Computed values

Compound, Symmetry, Case, Theory, Remark, Highest zone-center phonon [cm⁻¹], measured
Sc2TaN3O, Immm, -, PBEsol, without LO-TO splitting, 825, -
Mg2HgZnS4, R3m, -, PET-OMat-S (machine-learned potential), without LO-TO splitting, 371, -
Sn2C13Si, P3m1, -, PET-OMat-S (machine-learned potential), without LO-TO splitting, 1227, -
MgZrPt4Ga2, Amm2, -, MACE-MPA-0 (machine-learned potential), without LO-TO splitting, 244, -
LaCoIrAsP, C222, -, HSE06, without LO-TO splitting, 411, -
NaMg2Zn2Bi3, R-3m, -, PET-MAD-S 1.6 (machine-learned potential), without LO-TO splitting, 291, -
M-diniobium pentoxide, I4/mmm, +1% uniaxial strain along [110], PBEsol, without LO-TO splitting, 991, "unstrained Nb2O5 (H, P2/m): highest zone-centre phonon = 995 cm⁻¹ (298 K)"
Zr3Ru2Pt, P4/mmm, -, MACE-MPA-0 (machine-learned potential), without LO-TO splitting, 205, -